Task: estimate the PET-OMAD-S (machine-learned potential) result for Al2 Ru1 in I4/mmm (remark: without LO-TO splitting).
Answer: highest phonon wavenumber at q = 0 (without LO–TO splitting) 430 cm⁻¹

Q: What does BEEF-vdW give for TiRuCoGa in F-43m (remark: without LO-TO splitting)?
A: The highest phonon wavenumber at q = 0 (without LO–TO splitting) is 249 cm⁻¹.

Task: estimate the r²SCAN result for Al1 As2 Ga2 In1 P2 in Cm (remark: without LO-TO splitting).
Answer: highest phonon wavenumber at q = 0 (without LO–TO splitting) 422 cm⁻¹

Q: What does r²SCAN give for Sn2 Y1 Zn1 in P4/nmm (+0.5% biaxial strain in the (001) plane) (remark: without LO-TO splitting)?
A: The highest phonon wavenumber at q = 0 (without LO–TO splitting) is 179 cm⁻¹.

Task: estimate the PET-MAD-S 1.6 (machine-learned potential) result for F6 Ra1 Rb1 in Pm-3 (+1% uniaxial strain along [001]) (remark: doubtful: the cells may differ in a second way, such as a distortion that only some of them made, so their differences needn't come from the stated change; without LO-TO splitting).
Answer: highest phonon wavenumber at q = 0 (without LO–TO splitting) 294 cm⁻¹

Q: What does PET-OMat-S (machine-learned potential) give for Cd1 Pd1 Rh1 Sc1 in F-43m (remark: without LO-TO splitting)?
A: The highest phonon wavenumber at q = 0 (without LO–TO splitting) is 201 cm⁻¹.

Task: estimate the SevenNet-0 (machine-learned potential) result for C1 Ta1 V1 in P31m (remark: without LO-TO splitting).
Answer: highest phonon wavenumber at q = 0 (without LO–TO splitting) 559 cm⁻¹

Task: estimate the r²SCAN result for Al3 As1 B1 P3 in Pmm2 (+0.75% biaxial strain in the (001) plane) (remark: without LO-TO splitting).
Answer: highest phonon wavenumber at q = 0 (without LO–TO splitting) 629 cm⁻¹

Q: What does PET-OMat-S (machine-learned potential) give for Al1 In1 Zr8 in P4/m (remark: without LO-TO splitting)?
A: The highest phonon wavenumber at q = 0 (without LO–TO splitting) is 264 cm⁻¹.

Q: What does PET-OMAD-S (machine-learned potential) give for Ca1 H1 N1 Sr1 in R3m (remark: without LO-TO splitting)?
A: The highest phonon wavenumber at q = 0 (without LO–TO splitting) is 730 cm⁻¹.

Q: What does r2SCAN+rVV10 give for HgCl2 in P3m1 (remark: without LO-TO splitting)?
A: The highest phonon wavenumber at q = 0 (without LO–TO splitting) is 221 cm⁻¹.

Q: What does PET-OMat-S (machine-learned potential) give for Cd1 Ni2 Pt3 in P4/mmm (remark: without LO-TO splitting)?
A: The highest phonon wavenumber at q = 0 (without LO–TO splitting) is 225 cm⁻¹.